a single W adatom at an A step (with a square microfacet) of Zr(0001) by r²SCAN+rVV10 (remark: the adatom is metastable, as it's lower once it enters or rearranges the surface; the slab's magnetism may be an artefact) → total-energy difference, adatom at the base of the step minus adatom on the terrace -1.566 eV
aqueous cleavage of the Hf-N bond of Hf(NH2)3-NHHf(NH2)3 (a cluster model of a nitrogen-rich nitride of Hf) by HF2⁻, 1 M etchant, 3 more waters treated explicitly, bond from the metal to the incoming group forms first by PBE0-D3(BJ)/SMD//B3LYP-D4 (remark: this method missed its lab check; the metal has fewer neighbors than in many solids, so may react far more easily than its film; the metal may hold too few waters; ωB97M-V's barriers on metals are below measured ones; forms with a further bridge, which can be much lower, were left out) → largest free energy barrier at 25 °C measured from the reactants or any preceding minimum 42.1 kJ/mol, log10 of the reaction rate per bond in 1/s from the Eyring equation at 25 °C with 1 M etchant 5.4
fluorinated rutile SnO₂ (110) facet with 9.3 × 10¹⁴ F atoms/cm², reaction Sn* + 4 F* + 2 H(Me2amd)(g) → Sn vacancy + SnF2(Me2amd)2(g) + 2 HF(g) (Me2amd = N,N'-dimethylacetamidinate) at a top Sn atom (originally bonded to 5 O and 1 F), A = 1.29 nm² per surface cell by ωB97M-V//r²SCAN+rVV10 (remark: r2SCAN+rVV10 missed its lab check on which materials etch; sensitive to the slab's thickness) → overall reaction energy per atom removed 5.25 eV
gaseous MgCp2(NH3), name: amminebis(cyclopentadienyl)magnesium by ωB97M-V//ωB97X-D3(BJ) → energy of the optimised cation relative to the vertically ionised molecule -0.35 eV